Simulation summary

compound & symmetry & case & theory & remark & result \\
\hline
V$_{2}$Se & P4/nmm & I$_{\mathrm{Se}}$, 1 out of 8 & TM & doubtful: it includes the strain energy of another functional's geometry & substitution energy 1.5 eV \\
Hf$_{2}$ZrTiO$_{8}$ & P-42m & - & PBEsol+DMFT & - & largest lasting moment of a d shell in the paramagnet 0.000 μB; largest instantaneous moment of a d shell 1.179 μB \\
CsNaHgTe2 & I-4m2 & (100) surface, 4.8 Å film & GGA-PBEsol & - & electron affinity 3.0 eV \\
Zr$_{6}$FeAs$_{2}$ & P-62m & - & r²SCAN & - & bulk modulus 130 GPa \\
VRu2Ga & Fm-3m & - & optB88-vdW & - & calculated band gap 0.0 eV \\
Fe2PtPdNi2 & P4/mmm & (110) surface, 3.7 Å film & r²SCAN & - & magnetic moment 1.5 μB/atom \\
Rh$_{8}$Al & I4/mmm & B$_{\mathrm{i}}$ (q = 0), 27-atom host supercell & HSEsol & - & density of states within about 0.4 eV of the Fermi level 0.901 states/eV per atom \\
Nb$_{6}$Mo$_{5}$Cu & Immm & (001) facet, film thickness 13.5 Å & HSE & - & work function 4.8 eV \\
Cd$_{3}$HgSeTe$_{3}$ & P1 & Ag$_{\mathrm{Cd}}$ (site 3 of 3), 1 out of 12 & r²SCAN & - & lattice constant a 4.542 Å; lattice constant b 7.895 Å; lattice constant c 7.908 Å; mean distance from the doped site to its 4 nearest neighbours 2.727 Å; change in volume per atom -0.809 % \\
AuGa$_{2}$Se$_{4}$ & P-42m & - & SG4 & - & density of states within about 0.4 eV of the Fermi level 0.449 states/eV per atom \\
cubic perovskite SrSiO$_{3}$ & - & Ce$_{\mathrm{Sr}}$, 1 out of 8 & HSE & doubtful & calculated widest gap near the Fermi level 2.432 eV; net spin moment of the cell 1 μB; largest spin moment on one atom 0.956 μB \\
Hf4V4SiGe3 & Amm2 & - & r²SCAN & - & formation energy -0.7 eV/atom \\
lanthanum iron tin oxide La₂FeSnO₆ & R3̄, No. 148 & (112̄0) surface plane, 8.7 Å film & HSEsol & not the ground state & largest spin moment on one atom 4.052 μB \\
VNi$_{2}$Si$_{3}$ & R3m & Va$_{\mathrm{Ni}}$ (q = 0) (next to 5 Si and 3 V), vs. pure elements, 24 atoms/cell & r2SCAN+rVV10 & - & formation energy 1.6 eV \\
LiFePb$_{2}$O$_{6}$ & C2/c & - & GGA-PBEsol & not the ground state & lowest optical phonon at the zone centre (negative if imaginary) 51.19 cm⁻¹ \\
Sr$_{2}$PdIn$_{2}$Sn$_{4}$ & I4/mmm & La$_{\mathrm{Sr}}$, 1 out of 8 & HSE & - & density of states within about 0.4 eV of the Fermi level 0.422 states/eV per atom \\
NaAg2AsO4 & I-42m & (100) surface, 4.9 Å film & DFT-LDA & - & ionization potential 5.1 eV \\
WNiGe & Pnma & - & r²SCAN & - & calculated band gap 0.0 eV \\
Zr$_{5}$Ti$_{4}$Ir$_{4}$ & I4/m & (110) facet, film thickness 7.5 Å & r²SCAN & - & density of states within about 0.2 eV of the Fermi level 1.125 states/eV per atom \\
Ca3Ag2AuPSb2 & Amm2 & - & GGA-PBEsol & - & highest zone-centre vibration of the computed cell 248.2 cm⁻¹ \\
InPb$_{2}$I$_{5}$ & Fmmm & - & r²SCAN & - & lattice constant a 12.68 Å; lattice constant b 12.68 Å; lattice constant c 15.43 Å \\
MgPd$_{9}$Cu$_{2}$ & P4/mmm & v$_{\mathrm{Pd}}$ (q = 0) (site 4 of 4), vs. pure elements, 48 atoms/cell & HSE & doubtful: it includes the strain energy of another functional's geometry & formation energy 1.3 eV \\
HfZr3S8 & P2/m & - & r2SCAN+D3(BJ) & - & hole mass (harmonic mean over directions) 0.790 m_e \\
LaSbO$_{4}$ & C2/c & (001) facet, film thickness 4.1 Å & HISS & - & ionization potential 7.0 eV \\
Sc$_{2}$ZrN$_{3}$ & Immm & (001) facet, film thickness 14.3 Å & HSE12s & - & density of states within about 0.2 eV of the Fermi level 0.280 states/eV per atom \\
Ti$_{3}$Te$_{4}$ & - & (110)-oriented film, ≈7-Å-thick layer & DFT-LDA & - & calculated band gap 0.0 eV \\
Co2Ni3 & I4/mmm & - & HSE & - & calculated band gap 0.0 eV \\
BaZn$_{2}$ & Imma & La$_{\mathrm{Ba}}$, 1 out of 8 & MS-B86bl & - & density of states within about 0.4 eV of the Fermi level 0.648 states/eV per atom \\
Sr$_{2}$Fe$_{2}$OSe$_{2}$F$_{2}$ & I4/mmm & v$_{\mathrm{Sr}}$ (q = 0), 36-atom host supercell & r²SCAN & - & density of states within about 0.4 eV of the Fermi level 0.228 states/eV per atom; spin polarisation near the Fermi level -85.83 %; net spin moment of the cell 34 μB; largest spin moment on one atom 3.582 μB \\
α-AgGaO$_{2}$ & R-3m & vanadium on the silver site, 1 out of 7 & HSE & doubtful: it includes the strain energy of another functional's geometry & substitution energy -0.9 eV \\
Sc$_{2}$RhGa$_{3}$ & P6$_{3}$/mmc & (10-10) facet, film thickness 13.6 Å & GGA-PBEsol & - & work function 3.5 eV \\
chalcopyrite MgGeAs$_{2}$ & - & - & HSE & - & calculated widest gap near the Fermi level 1.515 eV; calculated gap between filled and empty levels 1.515 eV \\